Computed values

pristine W(110), HfCl4 adsorbed on a full inhibitor layer of benzaldehyde (bound by benzaldehyde → C7H5O* + ½ H2; 2.0 per nm²), less one molecule per cell,, 10 Pa gas pressure, 1.48 nm² cell
functional: transition-state theory on rev-vdW-DF2//r²SCAN+rVV10
remark: not checked against measurements; with estimated vibrations
log10(equilibrium coverage) of the molecularly adsorbed species at 250 °C, as a fraction of sites and with reactions neglected: 0.0

clean TiN(100), (2,4-dimethylpentadienyl)(ethylcyclopentadienyl)ruthenium adsorbed on a full inhibitor layer of butylphosphonic acid (bound by BuPO3H2 → PC4H10O3* + ½ H2; 5.6 per nm²), less one molecule per cell,, 10 Pa gas pressure, 1.78 nm² cell
functional: transition-state theory on optB88-vdW//r²SCAN+rVV10
remark: not checked against measurements; with estimated vibrations
log10(equilibrium coverage) of the molecularly adsorbed species at 250 °C, as a fraction of sites and with reactions neglected: -6.9

pristine Cu(111), tetrakis(tert-butoxo)hafnium adsorbed, 10 Pa gas pressure, 1.48 nm² cell
functional: transition-state theory on rev-vdW-DF2//r²SCAN+rVV10
remark: this method missed its lab check on desorption
log10(equilibrium coverage) of the molecularly adsorbed species at 250 °C, as a fraction of sites and with reactions neglected: -9.7

SiOCH model surface of methylated a-SiO₂ (2.8 Si-CH₃/nm², 1.4 OH/nm²), RuO4 adsorbed on a full inhibitor layer of butyltrihydroxysilane (bound by Si(nBu)(OH)3 → SiC4H11O3* + H*; 2.8 per nm²), 10 Pa gas pressure, 1.45 nm² cell
functional: transition-state theory on rev-vdW-DF2//r²SCAN+rVV10
remark: not checked against measurements; one patch of a glass that a learned potential made; the slab may have a lower form; with estimated vibrations
log10(equilibrium coverage) of the molecularly adsorbed species at 250 °C, as a fraction of sites and with reactions neglected: -8.2

amorphous Al₂O₃ film surface with an areal OH density of 7.2/nm², MoCl5 adsorbed on a full inhibitor layer of 1-octanethiol (bound by OctSH + OH* → C8H17S* + H2O; 4.5 per nm²), 10 Pa gas pressure, 1.11 nm² cell
functional: transition-state theory on rev-vdW-DF2//r²SCAN+rVV10
remark: not checked against measurements; one patch of a glass that a learned potential made; the slab has a lower form; with estimated vibrations
log10(equilibrium coverage) of the molecularly adsorbed species at 400 °C, as a fraction of sites and with reactions neglected: -10.2

pristine Ru(0001), MoCl5 adsorbed on a full inhibitor layer of butanethiol (bound by BuSH → C4H9S* + ½ H2; 5.7 per nm²), 10 Pa gas pressure, 1.57 nm² cell
functional: transition-state theory on optB88-vdW//r²SCAN+rVV10
remark: not checked against measurements; each molecule is taken to wait as the bound ion; the adsorbed precursor is ionized, so this holds only at about one per cell; with estimated vibrations
log10(equilibrium coverage) of the molecularly adsorbed species at 400 °C, as a fraction of sites and with reactions neglected: -2.3

monoclinic ZrO₂(-111), hydroxylated (4.5 bridging OH per nm²), HfCl4 adsorbed on a full inhibitor layer of (dimethylamino)trimethylsilane (bound by SiMe3(NMe2) + H* → SiC3H9* + C2H7N; 3.0 per nm²), 10 Pa gas pressure, 1.33 nm² cell
functional: transition-state theory on rev-vdW-DF2//r²SCAN+rVV10
remark: not checked against measurements; with estimated vibrations
log10(equilibrium coverage) of the molecularly adsorbed species at 250 °C, as a fraction of sites and with reactions neglected: -10.6

amorphous Si₃N₄ film surface with NH₂ and NH site densities of 4.3 and 4.3 nm⁻², respectively, Mo(CO)6 adsorbed on a full inhibitor layer of butanoic acid (bound by nPrCOOH + NH2* → C4H7O2* + NH3; 4.3 per nm²), less one molecule per cell,, 10 Pa gas pressure, 1.16 nm² cell
functional: transition-state theory on rev-vdW-DF2//r²SCAN+rVV10
remark: not checked against measurements; one patch of a glass that a learned potential made; the slab has a lower form; with estimated vibrations
log10(equilibrium coverage) of the molecularly adsorbed species at 250 °C, as a fraction of sites and with reactions neglected: -8.2

clean TiSi₂(001) with the C54 structure, tetrakis(dimethylamido)hafnium adsorbed on a full inhibitor layer of butylphosphonic acid (bound by BuPO3H2 → PC4H10O3* + H*; 3.8 per nm²), 10 Pa gas pressure, 1.57 nm² cell
functional: transition-state theory on r²SCAN+rVV10
remark: not checked against measurements; the slab has a lower form; with estimated vibrations
log10(equilibrium coverage) of the molecularly adsorbed species at 250 °C, as a fraction of sites and with reactions neglected: -7.9

dimerized Si(100)-(2×1) surface saturated with one H atom per dimer atom, Ge2H6 adsorbed, 10 Pa gas pressure, 1.18 nm² cell
functional: transition-state theory on rev-vdW-DF2//r²SCAN+rVV10
remark: not checked against measurements
log10(equilibrium coverage) of the molecularly adsorbed species at 250 °C, as a fraction of sites and with reactions neglected: -9.3

amorphous Ta₂O₅ film surface with an areal OH density of 4.7/nm², tricarbonyl(trimethylenemethane)ruthenium adsorbed on a full inhibitor layer of trimethoxy(propyl)silane (bound by Si(nPr)(OMe)3 + H* → SiC5H13O2* + CH4O; 1.6 per nm²), less one molecule per cell,, 10 Pa gas pressure, 1.27 nm² cell
functional: transition-state theory on HSE06-D3(BJ)//r²SCAN+rVV10
remark: not checked against measurements; one patch of a glass that a learned potential made; the slab has a lower form; with estimated vibrations
log10(equilibrium coverage) of the molecularly adsorbed species at 250 °C, as a fraction of sites and with reactions neglected: -6.9

Cu2O(100) with 5.6 bridging OH per nm² (a model of copper's native oxide), tricarbonyl(trimethylenemethane)ruthenium adsorbed on a full inhibitor layer of acetylacetone (enol) (bound by Hacac + OH* → C5H7O2* + H2O; 2.8 per nm²), 1.43 nm² cell, gas at 10 Pa
functional: transition-state theory on optB88-vdW//r²SCAN+rVV10
remark: not checked against measurements; with estimated vibrations
log10(equilibrium coverage) of the molecularly adsorbed species at 250 °C, as a fraction of sites and with reactions neglected: -9.1

pristine Mo(110), trimethylindium adsorbed on a full inhibitor layer of aniline (bound by aniline → C6H6N* + ½ H2; 2.6 per nm²), 10 Pa gas pressure, 1.54 nm² cell
functional: transition-state theory on r²SCAN+rVV10
remark: not checked against measurements; with estimated vibrations
log10(equilibrium coverage) of the molecularly adsorbed species at 250 °C, as a fraction of sites and with reactions neglected: -5.3

amorphous WO3 with 4.1 OH per nm² (a model of tungsten's native oxide), tetrakis(dimethylamido)hafnium adsorbed on a full inhibitor layer of acetic acid (bound by AcOH + OH* → C2H3O2* + H2O; 3.4 per nm²), less one molecule per cell,, 1.46 nm² cell, gas at 10 Pa
functional: transition-state theory on optB88-vdW//r²SCAN+rVV10
remark: not checked against measurements; one patch of a glass that a learned potential made; with estimated vibrations
log10(equilibrium coverage) of the molecularly adsorbed species at 250 °C, as a fraction of sites and with reactions neglected: -2.9

amorphous TiO₂ film surface with an areal OH density of 4.1/nm², bis(ethylcyclopentadienyl)ruthenium adsorbed on a full inhibitor layer of pyridine (bound by pyridine + H* → C5H6N*; 1.4 per nm²), 10 Pa gas pressure, 1.46 nm² cell
functional: transition-state theory on optB88-vdW//r²SCAN+rVV10
remark: not checked against measurements; one patch of a glass that a learned potential made; the reference layer relaxed to a lower form; with estimated vibrations
log10(equilibrium coverage) of the molecularly adsorbed species at 250 °C, as a fraction of sites and with reactions neglected: -3.7

amorphous HfO₂ film surface with an areal OH density of 6.7/nm², tetrakis(dimethylamido)hafnium adsorbed on a full inhibitor layer of acetylacetone (enol) (bound by Hacac + OH* → C5H7O2* + H2O; 3.3 per nm²), 10 Pa gas pressure, 1.19 nm² cell
functional: transition-state theory on r²SCAN+rVV10
remark: not checked against measurements; one patch of a glass that a learned potential made; with estimated vibrations
log10(equilibrium coverage) of the molecularly adsorbed species at 250 °C, as a fraction of sites and with reactions neglected: -9.0